When P21/c Hf0.5Zr0.5O2 with 12.5% of the cations replaced by In and 12.5% by Ta (stress-free, one quasi-random Hf12Zr12In4Ta4O64 cell) is calculated with HSE06 hybrid DFT (remark: not checked against measurements), the computed band gap (counting any defect levels) is 5.01 eV. When Ba-doped, O-deficient tetragonal Hf0.5Zr0.5O2 (P42/nmc) with Ba on 3.12% of cation sites and compensating vacancies on 1.56% of O sites (clamped to the polar phase's (001) plane at -3% biaxial strain, in its own lowest orientation, one quasi-random Zr16Hf15BaO63 cell) is calculated with r2SCAN meta-GGA (remark: not checked against measurements; the tetragonal cell is distorted, and is tetragonal only on average), the computed band gap (counting any defect levels) is 4.50 eV. When polar orthorhombic (Pca21) ZrO2 with Ta on 12.5% of the cation sites and compensating vacancies on 3.12% of the cation sites (stress-free, one quasi-random Zr27Ta4O64 cell, uniform polarization reversal with oxygen crossing the cation planes, through Pbcm) is calculated with HSE06 on r²SCAN+rVV10 geometries, the computed band gap (at the transition state) is 4.80 eV. When monoclinic ZrO2 of space group P21/c doped with La (6.25% of cation sites) and Y (6.25% of cation sites), compensated by vacancies on 3.12% of O sites (stress-free, one quasi-random Zr28La2Y2O62 cell) is calculated with DFT (PBEsol) (remark: not checked against measurements), the computed band gap (counting any defect levels) is 3.73 eV. We ran r²SCAN+rVV10 on the 180° domain wall on (010) in polar orthorhombic (Pca21) HfO2 (with the tetragonal pattern reversed and the polar layers in register, which is locally Pbca) (remark: not checked against measurements) and found that its computed band gap (of a single domain, on the supercell's k-mesh) is 4.98 eV, its computed band gap (with the walls, on the supercell's k-mesh) is 4.89 eV, its valence band edge relative to a single domain's is -0.01 eV and its conduction band edge relative to a single domain's is -0.10 eV. When monoclinic (P21/c) Hf0.25Zr0.75O2 with uncompensated vacancies on 4.69% of the O sites (stress-free, one quasi-random Zr24Hf8O61 cell) is calculated with r2SCAN meta-GGA (remark: not checked against measurements), the computed band gap (counting any defect levels) is 1.00 eV. We ran HSE06 on r²SCAN+rVV10 geometries on polar orthorhombic ZrO2 (space group Pca2₁) (clamped to the polar phase's (001) plane at +2% biaxial strain, in its own lowest orientation) (remark: not checked against measurements) and found that its computed band gap is 5.41 eV. We ran DFT-LDA on HfO2 + 18.8 at.% Nd (cation basis), orthorhombic Pbca, antipolar, with 4.69% of O sites empty to balance the dopant charge (stress-free, one quasi-random Hf26Nd6O61 cell) (remark: not checked against measurements; the antipolar phase is strongly distorted; 4f levels left out) and found that its computed band gap (counting any defect levels) is 3.66 eV. We ran HSE06 on r²SCAN+rVV10 geometries on the (21-30)-oriented 180° domain wall in AlN with the wurtzite structure (an IDB* with a kink every 2½ cells, whose step moves those kinks, at -3% biaxial strain across the polar axis) (remark: not checked against measurements; small changes of the gap are unreliable) and found that its computed band gap (of a single domain, on the supercell's k-mesh) is 6.07 eV, its computed band gap (with the walls, on the supercell's k-mesh) is 6.09 eV, its valence band edge relative to a single domain's is -0.02 eV and its conduction band edge relative to a single domain's is -0.01 eV. We ran HSE06 on r²SCAN+rVV10 geometries on polar orthorhombic (Pca21) ZrO2 with Lu on 12.5% of the cation sites and Nb on 12.5% of the cation sites (stress-free, one quasi-random Zr24Lu4Nb4O64 cell, uniform polarization reversal through the tetragonal structure) and found that its computed band gap (at the transition state) is 4.73 eV. We ran HSE06 on r²SCAN+rVV10 geometries on Ce-substituted Pbca Hf0.5Zr0.5O2 (antipolar orthorhombic), Ce/(all cations) = 25% (stress-free, one quasi-random Hf12Zr12Ce8O64 cell) (remark: not checked against measurements) and found that its computed band gap (counting any defect levels) is 3.85 eV. When polar orthorhombic (Pca21) HfO2 with uncompensated vacancies on 1.56% of the O sites ((111) film at +2% biaxial strain, Hf32O63 cell, uniform polarization reversal through the tetragonal structure) is calculated with HSE06 on r²SCAN+rVV10 geometries, the computed band gap (at the transition state) is 2.69 eV. When scandium-doped wurtzite AlN (8.33% of cation sites) ((0001) film at -2% biaxial strain, one quasi-random Al44Sc4N48 cell, uniform polarization reversal through the layered hexagonal structure) is calculated with HSE06 on r²SCAN+rVV10 geometries, the computed band gap (at the transition state) is 3.90 eV. When P21/c Hf0.5Zr0.5O2 (stress-free, one quasi-random Hf16Zr16O64 cell) is calculated with DFT-LDA, the computed band gap is 3.72 eV. We ran HSE06 on r²SCAN+rVV10 geometries on wurtzite-type AlN with magnesium substituted on 16.7% and hafnium on 16.7% of the cation sites ((0001) film at +2% biaxial strain, one quasi-random Al32Mg8Hf8N48 cell) (remark: this method missed its lab check) and found that its computed band gap (counting any defect levels) is 3.29 eV. We ran HSE06 on r²SCAN+rVV10 geometries on anatase TiO2 with 1 Lu for Ti and 1 F for O in 8 formula units (lowest arrangement found, stress-free, space group Cmm2) (remark: not checked against measurements; 4f levels left out) and found that its computed band gap is 3.68 eV. We ran HSE06 on r²SCAN+rVV10 geometries on monolayer SnTe (SnS type) (at -4% biaxial strain, relaxed from a polar start) (remark: not checked against measurements; it has no polar well) and found that its computed band gap is 0.47 eV. When Mg/O co-doped AlN (8.33% Mg on metal sites, 8.33% O on anion sites) constrained to the flat-layered hexagonal geometry (stress-free, one quasi-random Al44Mg4N44O4 cell) is calculated with DFT-LDA (remark: the same calculation in HSE06 missed its lab check), the computed band gap (counting any defect levels) is 3.33 eV. We ran HSE06 hybrid DFT on Ba-doped monoclinic Hf0.75Zr0.25O2 (P21/c) with Ba on 3.12% of cation sites and charge-compensating vacancies on 1.56% of O sites (stress-free, one quasi-random Hf23Zr8BaO63 cell) (remark: not checked against measurements) and found that its computed band gap (counting any defect levels) is 5.46 eV. When monoclinic (P21/c) ZrO2 with Si on 6.25% of the cation sites and Sn on 6.25% of the cation sites (stress-free, one quasi-random Zr28Si2Sn2O64 cell) is calculated with HSE06 hybrid DFT (remark: not checked against measurements; a more distorted form of the stress-free monoclinic phase is lower), the computed band gap (counting any defect levels) is 5.29 eV. When cubic rocksalt (B1) AlN with zinc and zirconium substituting 4.17% and 4.17% of the cations, respectively (stress-free, one quasi-random Al44Zn2Zr2N48 cell) is calculated with DFT-LDA (remark: the same calculation in HSE06 missed its lab check), the computed band gap (counting any defect levels) is 2.51 eV. We ran HSE06 on r²SCAN+rVV10 geometries on HfO2 (polar orthorhombic, Pca2_1) co-doped with La on 12.5% and Ti on 6.25% of cation sites, with charge-compensating vacancies on 3.12% of the O sublattice (stress-free, one quasi-random Hf26La4Ti2O62 cell, uniform polarization reversal with the polar and spacer layers swapping roles) (remark: the polar phase is strongly distorted; the band's highest image may be no saddle) and found that its computed band gap (at the transition state) is 4.88 eV. When the polar Pca2₁ phase of Hf0.5Zr0.5O2 with 6.25 cat.% Ti (clamped to the polar phase's (001) plane at 0% biaxial strain, in its own lowest orientation, one quasi-random Hf15Zr15Ti2O64 cell) is calculated with DFT-LDA (remark: not checked against measurements), the computed band gap (counting any defect levels) is 3.04 eV. When ZrO2 (polar orthorhombic, Pca2_1) co-doped with La on 6.25% and Ge on 3.12% of cation sites, with charge-compensating vacancies on 1.56% of the O sublattice (stress-free, one quasi-random Zr29La2GeO63 cell, uniform polarization reversal through the tetragonal structure) is calculated with HSE06 on r²SCAN+rVV10 geometries, the computed band gap (at the transition state) is 5.26 eV.